First-principles data

Compound; Space group; Case; Theory; Remark; Defect formation energy [eV]
BaSc2Pt2; I4/mmm; neutral Sc vacancy, 25-atom cell, from the pure elements; SG4; doubtful: it includes the strain energy of another functional's geometry; 1.95
GaAlBN3; Cc, #9; neutral Al-site vacancy, 36-atom cell, from the pure elements; PBEsol+D3; doubtful: it includes the strain energy of another functional's geometry; 8.41
ZnGa2GeO6; P-3m1, #164; neutral Ga on the Zn site, 40-atom cell, from the pure elements; PBEsol; -; -1.24
ordered Sr0.25Ca0.75Au; P4/mmm, #123; neutral native Ca interstitial, 32-atom cell, from the pure elements; r2SCAN+SOC; doubtful: it includes the strain energy of another functional's geometry; 2.29
KB2SbO6; R-3, #148; neutral Cu interstitial defect, 40-atom cell, from the pure elements; HSE06; doubtful: it includes the strain energy of another functional's geometry; 3.69
intermetallic Pd3Cu3Ga2; Pmmm, #47; neutral Cu-site vacancy (next to 4 Cu, 4 Ga and 4 Pd), 32-atom cell, from the pure elements; PBEsol; -; 0.80
BaO2F; R3m, #160; neutral native F interstitial, 32-atom cell, from the pure elements; PBEsol; -; -2.00
BaAgInP2; C2/m; neutral Ba vacancy, 30-atom cell, from the pure elements; PBEsol; -; 3.79